Computed values

We ran HSE06 on a Ga vacancy near the interface of pseudomorphic In0.5Ga0.5As on InP(001) (2.3 Å into the In0.5Ga0.5As from interface 1, at a site bonded to 4 As) (remark: one site in one model; a metastable level; the defect moves or rebonds away from this site; this method missed its lab check) and found that its vertical level above valence band of In0.5Ga0.5As (charge +3 to +2) is 0.71 eV, its relaxation energy after the vertical transition (charge +3 to +2) is 0.54 eV and its mass-weighted displacement ΔQ between the charge states (+3/+2) is 12.0 amu^½ Å. When SiHCl$_{3}$(ads) → SiCl$_{3}$(ads) + H(ads) on acac-precovered (2.6 nm⁻²) Co/Si-terminated CoSi(100) (1.56 nm² cell, acac: acetylacetonate) is calculated with harmonic transition-state theory on RPBE//rev-vdW-DF2 (remark: a lower path may have been missed; DFT didn't follow the whole path; may be too fast, as any rise to the separated fragments isn't counted; the reactant is unbound in this method, so this means little), the log10 of the forward rate constant in s⁻¹ (200 °C) is -2.9, the log10 of the forward rate constant in s⁻¹ (300 °C) is -0.4 and the log10 of the forward rate constant in s⁻¹ (400 °C) is 1.3. When Rh(CH$_{2}$CHCH$_{2}$)(CO)$_{2}$ + HF → RhH(CH$_{2}$CHCH$_{2}$)F(CO)$_{2}$ (gas phase, oxidative addition) is calculated with ωB97M-V//ωB97X-D3(BJ), the Eckart tunneling factor at the highest transition state (100 °C) is 2.1, the Eckart tunneling factor at the highest transition state (200 °C) is 1.6, the Eckart tunneling factor at the highest transition state (300 °C) is 1.3 and the Eckart tunneling factor at the highest transition state (400 °C) is 1.2. We ran transition-state theory on HSE06-D3(BJ)//r²SCAN+rVV10 on the reaction SiH3CH3(g) + H* → SiH2CH3* + H2(g) (exchange with a surface group; the two bonds swap partners) at a surface Ge atom on H-covered Ge(111) (1.25 nm² cell) (remark: not checked against measurements) and found that its log10 of the rate of crossing the barrier in s⁻¹ (from the gas at 1 Torr, per free site, 300 °C) is -15.1, its log10 of the rate of crossing the barrier in s⁻¹ (from the gas at 1 Torr, per free site, 400 °C) is -12.4, its log10 of the rate of crossing the barrier in s⁻¹ (from the gas at 1 Torr, per free site, 500 °C) is -10.4, its log10 of the rate constant of crossing the barrier in s⁻¹ (from the adsorbed state, 300 °C) is -7.5, its log10 of the rate constant of crossing the barrier in s⁻¹ (from the adsorbed state, 400 °C) is -4.6 and its log10 of the rate constant of crossing the barrier in s⁻¹ (from the adsorbed state, 500 °C) is -2.5. We ran optB88-vdW on rev-vdW-DF2 geometries on an ordered monolayer of the thiol C8H18S (R-SH → RS* + H*, R = octyl, H* on a surface anion) on bare hexagonal La$_{2}$O$_{3}$(0001) (3.74 molecules per nm², 2 per cell) (remark: not checked against measurements; includes a rearrangement of the surface) and found that its reaction energy per molecule (from the uncoated surface and the gas, negative if favourable) is -2.20 eV. We ran HSE06-D3(BJ)//r²SCAN+rVV10 on the reaction O-Al(NMe2)2* + H2O → O-Al(NMe2)(OH)* + HNMe2 (co-reactant's ligand exchange; following O-H* + Al(NMe2)3 → O-Al(NMe2)2* + HNMe2; the grafted Al is bonded to one O and one OH of the surface) on hydroxylated α-Al$_{2}$O$_{3}$(0001), with 15.3 bridging OH per nm² (1.37 nm² cell) (remark: not checked against measurements) and found that its adsorption energy before reaction (negative if bound) is -0.64 eV, its reaction energy (from the separated reactants to the separated products) is -0.53 eV, its reaction energy (from the separated reactants to the separated products, at the best site found) is -0.54 eV, its reaction energy (from the separated reactants to the adsorbed products, before desorption) is -1.25 eV and its desorption energy of the gaseous product is 0.72 eV. When the aqueous reaction HOCl + Si(OH)3(GeH3) → HCl + Si(OH)3(OGeH3) (undissociated molecules at 1 mol/L in pure water, no explicit solvent) is calculated with DLPNO-CCSD(T)/CBS//B3LYP-D4 plus ωB97M-V/SMD solvation (remark: checked against only a few measurements), the Gibbs energy of reaction at 25 °C is -386.6 kJ/mol. We ran r²SCAN+rVV10 on the reaction Mg-O-H* + LaCp3 → Mg-O-La(C5H5)2* + CpH (next cycle's ligand exchange; following O-H* + MgCp2 → O-Mg(C5H5)* + CpH and then O-Mg(C5H5)* + H2O → O-Mg(OH)* + CpH; the grafted Mg is bonded to two O and one OH of the surface) on low-cristobalite SiO$_{2}$(101) carrying 4.9 single (Q³) SiOH groups per 100 Å² (1.63 nm² cell) (remark: the reference surface relaxed to a lower form; the starting fragment isn't quite the equation's) and found that its length of the new La-O bond in the product is 2.39 Å. When a surface O atom (bonded to 2 H and Hf; donating 2 H bonds to Cl; 0.2 Å above the adsorbate-free surface's top heavy atom) beside intact adsorbed WCl6 on amorphous HfO$_{2}$ with 6.7 OH groups/nm² (coverage 0.84 per nm²) is calculated with PBEsol ΔSCF on r²SCAN+rVV10 geometries (remark: its lab check passed, but had no case like this; one small patch, and a learned potential made the glass; at best metastable, as a reacted form is lower; a bond of the surface opens), the core-level O 1s binding energy (from the vacuum level of the adsorbate-free surface, calibrated to one measured line) is 537.58 eV and the core-level O 1s binding-energy shift (relative to the substrate's own line) is 3.07 eV. We ran rev-vdW-DF2 on NiCp2 adsorbed on Ru(0001), with a quarter layer of O in hcp hollows (2×2) (coverage 0.99 per nm², intact) (remark: partly dissociated, with a bond stretched by over 18%) and found that its shortest bond from adsorbate Ni to surface Ru is 2.46 Å. We ran DD-PBE0 on r²SCAN geometries on interstitial Ir in a-SiOₓ with stoichiometry parameter x = 1.75 (charge 0, mean over cells' lowest sites) (remark: not checked against measurements; the glass is a bond-switching model) and found that its solution energy (against a free Ir atom) is -3.15 eV. We ran r2SCAN on a pair made of N replacing As and an As vacancy in zinc-blende AlAs in F$\bar{4}$3m (in the lowest form on its migration path) (remark: not checked against measurements) and found that its lowest principal value of the elastic dipole (positive if it expands the crystal) (charge -1, Fermi level at the valence band top) is -32.2 eV, its middle principal value of the elastic dipole (positive if it expands the crystal) (charge -1, Fermi level at the valence band top) is -30.2 eV and its highest principal value of the elastic dipole (positive if it expands the crystal) (charge -1, Fermi level at the valence band top) is -17.1 eV. We ran r2SCAN on a pair made of Al replacing Ga and In replacing Ga in beta-Ga$_{2}$O$_{3}$ (charge 0, on the Ga site with 6 O at 1.94 to 2.07 Å, atom: Al with 6 O at 1.86 to 2.00 Å, part of the defect) and found that its Bader charge of Al (ground state) is 2.53 e. We ran rev-vdW-DF2 on SiH$_{3}$N(CH$_{3}$)$_{2}$ adsorbed on Si-terminated CoSi$_{2}$(111) carrying 3.4 preadsorbed C2H5C5H4 per nm² (1.49 nm² cell) (remark: the layer has a lower arrangement that the search missed) and found that its C-N bond length within the adsorbate is 1.45 Å, its N-Si bond length within the adsorbate is 1.73 Å and its longest Si-H bond length within the adsorbate is 1.50 Å. When gaseous P(SiMe3)Cl2⁺ (doublet, cation of: dichloro(trimethylsilyl)phosphine) is calculated with ωB97X-D3(BJ), the Hirshfeld charge on the P atom is 0.31 e, the Hirshfeld charge on the trimethylsilyl ligand is 0.50 e, the Hirshfeld charge on each Cl atom is 0.10 e, the Hirshfeld spin population on the P atom is 0.59, the Hirshfeld spin population on the trimethylsilyl ligand is 0.14 and the Hirshfeld spin population on each Cl atom is 0.13. When an unsupported 6-cation-layer ZrO$_{2}$ (001) slab cleaved from the antipolar Pbca phase (indexed on a 10.1 × 5.3 × 5.1 Å cell, with 2 HF taken up on each face per 53 Å² cell) is calculated with r²SCAN+rVV10 (remark: not checked against measurements), the mean bond length of F bound to 1 cation (at the surface) is 1.97 Å, the mean Bader charge of F bound to 1 cation (at the surface) is -0.75 e, the mean bond length of O bound to 2 cations (at the surface) is 1.99 Å, the mean Bader charge of O bound to 2 cations (at the surface) is -1.28 e, the mean bond length of O bound to 3 cations (at the surface) is 2.10 Å and the mean Bader charge of O bound to 3 cations (at the surface) is -1.31 e. We ran r²SCAN+rVV10 on rev-vdW-DF2 geometries on an ordered monolayer of the carboxylic acid C11H5F17O2 (R-COOH → RCOO* + ½ H2, R = 1H,1H,2H,2H-perfluorodecyl) on bare NiAl(110) (3.46 molecules per nm², 2 per cell) (remark: not checked against measurements) and found that its reaction energy per molecule (from the uncoated surface and the gas, negative if favourable) is -2.33 eV and its work function of the uncoated surface is 4.87 eV. When the precursor complex in the gas-phase ligand metathesis of HfH$_{2}$(CH$_{3}$O)$_{2}$ with AlH$_{3}$ giving HfH$_{3}$(CH$_{3}$O) and AlH$_{2}$(CH$_{3}$O) (singlet) is calculated with PW6B95-D3(BJ)//ωB97X-D3(BJ) (remark: not checked against measurements), the enthalpy at 298 K relative to the separated reactants is -154.9 kJ/mol. We ran rev-vdW-DF2 on the reaction 2 Ni(PF3)4(g) + 27 Al(CH3)3(g) + 57/2 H2(g) → Ni2Al3(s) + 24 Al(CH3)2F(g) + 33 CH4(g) + 8 PH3(g) (remark: this method missed its lab check, putting depositions too far uphill) and found that its electronic reaction energy is -44.65 eV, its reaction free energy with each gas at 1 bar (200 °C) is -46.52 eV, its reaction free energy with each gas at 1 bar (300 °C) is -47.51 eV and its reaction free energy with each gas at 1 bar (400 °C) is -48.36 eV. We ran r2SCAN on h-BN-like ZnO with 8.33% La and 4.17% compensating vacancies on the cation sublattice, constrained to be planar (stress-free, one quasi-random Zn42La4O48 cell) (remark: not checked against measurements) and found that its energy relative to the wurtzite phase is 123.3 meV per formula unit. We ran transition-state theory with Eckart tunneling on ωB97M-V//ωB97X-D3(BJ) on Nb(OH)2Cl3 + H2O → Nb(OH)3Cl2 + HCl (gas-phase protonolysis) (remark: this method missed its lab check on rates) and found that its log10 of the reaction probability per collision (100 °C, high-pressure limit) is -4.9, its log10 of the reaction probability per collision (200 °C, high-pressure limit) is -4.8, its log10 of the reaction probability per collision (300 °C, high-pressure limit) is -4.6 and its log10 of the reaction probability per collision (400 °C, high-pressure limit) is -4.5. When an oxygen divacancy in ZrSiO$_{4}$ in I4$_{1}$/amd (charge -3, spin 1/2, about C1 symmetry, nucleus: Zr with 6 O at 2.20 to 2.68 Å and 1 Zr at 3.09 Å, with the most spin) is calculated with HSE06, the net spin on the atom (in its Voronoi cell) is 0.565 electrons, the net s spin on the atom (in its PAW sphere) is 0.040 electrons, the net d spin on the atom (in its PAW sphere) is 0.376 electrons and the net f spin on the atom (in its PAW sphere) is 0.001 electrons. We ran RPBE + harmonic transition-state theory on rescaled r²SCAN geometries and vibrations on I$_{\mathrm{i}}$ diffusion in IrSi in Pnma (at rest I takes a site of Si and pushes that atom out, in the fastest direction, along [001], under 1 bar of I2, as if the solution stayed dilute and no compound formed) (remark: not checked against measurements; the lowest interstitial has a host atom off its site, which may take a high barrier to reach; the small cell strains the interstitial, raising its energy; the small cell strains the saddle, raising its energy; one saddle of the network is mostly a move of host atoms, with an assumed prefactor; a lower path may have been missed; reaching this path from the most stable site may cost more) and found that its log10 of the permeability in atoms/(m s) (100 °C) is -97.0, its log10 of the permeability in atoms/(m s) (400 °C) is -46.2 and its log10 of the permeability in atoms/(m s) (800 °C) is -22.6. We ran LDA on bilayer H-WTe$_{2}$ at 0° twist with one layer sliding from the AbA BcB to the AbA CaC configuration (sites lettered from the bottom, anions in capitals) (remark: the same calculation in r2SCAN+rVV10 missed its lab check) and found that its width of a shear domain wall (Frenkel-Kontorova model) is 3.38 nm. When the dissociation step *W(C$_{2}$H$_{4}$)Br → *WBr + *C$_{2}$H$_{4}$ on the (110) facet of W is calculated with harmonic transition-state theory on rev-vdW-DF2 (remark: this method missed its lab check on barriers), the log10 of the forward rate constant in s⁻¹ (200 °C) is -3.7, the log10 of the forward rate constant in s⁻¹ (300 °C) is -0.9, the log10 of the forward rate constant in s⁻¹ (400 °C) is 1.1 and the log10 of the backward rate constant in s⁻¹ (300 °C, per site at unit coverages) is 2.1. We ran TASK on r²SCAN geometries on AlN (P63mc) with Sc on 2.78% of the Al sites (1.3×10²¹ cm⁻³) (periodic array of neutral dopants, at the undoped r2SCAN lattice, no spin-orbit coupling) (remark: not checked against measurements) and found that its number of free carriers per dopant in the host's bands is 0.00. We ran RPBE//rev-vdW-DF2 on the reaction IrCp(CO)2* → Ir(cyclo[CCHCHCHCH])(CO)2* + H* on Ir(100) (remark: it probably has a faster way to split) and found that its energy of the transition state relative to the gas-phase reactant is -1.79 eV. When the recoil ejection of Al from the surface of F/H-terminated AlN(10$\bar{1}$0) surface, with one F atop every topmost Al and one H atop every topmost N (kick along the outward normal to the Al atom, which has 4 Al-N bonds to the surface and lies 2.45 Å below the highest atom, 0.93 nm² cell at 0 K) is calculated with r2SCAN, the mean length of its Al-N bonds to the surface (before the kick) is 1.88 Å, the Bader charge of the kicked Al (before the kick) is 2.40 e and the mean Bader charge of the N bonded to it (before the kick) is -2.23 e. We ran TASK on Ga substituting for Al near the interface of Al$_{2}$O$_{3}$ on Al$_{0.25}$Ga$_{0.75}$N(0001) (0.9 Å into the amorphous Al2O3 from interface 2, the N face, (000-1), of Al0.25Ga0.75N against Al2O3, at a site bonded to 1 N + 3 O) (remark: one site in one model; one charge is only metastable; the glass itself may hold the carrier; the same calculation in HSE06 missed its lab check) and found that its transition level above valence band of Al0.25Ga0.75N (+1/0) is -0.93 eV. When the recoil ejection of Al from the surface of initially clean Al(111) surface with O at a coverage of 4.8 × 10¹⁴ cm⁻² (kick along the outward normal to the Al atom, which has 8 Al-Al and 2 Al-O bonds to the surface and lies 0.70 Å below the highest atom, 0.83 nm² cell at 0 K, one trajectory after a recoil of 6.754 eV) is calculated with r²SCAN molecular dynamics, the force pulling the Al back (at 66.42 fs) is 1.43 eV/Å, the force pulling the Al back (at 83.76 fs) is 0.96 eV/Å, the force pulling the Al back (at 104.76 fs) is 0.40 eV/Å and the force pulling the Al back (at 128.76 fs) is 0.29 eV/Å. When aqueous H$_{2}$O$_{2}$/F⁻ oxidation of the Ge-Si bond in a Ge(SiH$_{3}$)$_{3}$-SiH$_{3}$ cluster representing SiGe (3 further explicit waters, etchant at 1 mol/L, its parts already together, a second alternative to the lowest path found, multistep oxidation) is calculated with PBE0-D3(BJ)/SMD//B3LYP-D4 (remark: this method missed its lab check; ωB97M-V's barriers for Ge and SiGe are far above those from measured etch rates), the Gibbs energy barrier at 25 °C (largest rise from the reactants or any minimum reached first) is 84.0 kJ/mol. We ran r²SCAN+rVV10//rev-vdW-DF2 on the reaction Mo(NH)(PF3)4* → Mo(NH)(PF3)3* + PF3* on Mo/N-terminated β-Mo2N(001) (remark: this method puts whole depositions too far uphill; a bond is so stretched that an adsorbate may be little more than its pieces) and found that its reaction energy (each species adsorbed separately) is -0.22 eV.